Simulation summary

HSE06 hybrid DFT run on Ba2AgIn7 in P-4m2, neutral In vacancy (site 4 of 5), 30-atom cell (remark: doubtful: a label or description may not fit the structure that was computed) finished: near-Fermi-level density of states (DOS, window half-width ≈ 0.4 eV) = 0.368 states/eV per atom
DFT (PBEsol) run on Hf6CoPt in Pm-3 finished: near-Fermi-level density of states (DOS, window half-width ≈ 0.4 eV) = 1.167 states/eV per atom, Hf3Pt–Hf3Co mixing energy (Pm-3n endmembers as reference) = 4.258 meV/atom
r2SCAN meta-GGA run on Ti2W2N3 (titanium tungsten nitride) in I4/mmm, neutral W_i center, 35 atoms per supercell finished: near-Fermi-level density of states (DOS, window half-width ≈ 0.4 eV) = 0.402 states/eV per atom
TM run on Fe3Ga2 intermetallic in R-3m finished: near-Fermi-level density of states (DOS, window half-width ≈ 0.4 eV) = 0.630 states/eV per atom, spin polarisation in the vicinity of the Fermi level = -31.19 %, maximum site-projected spin moment = 2.306 μ_B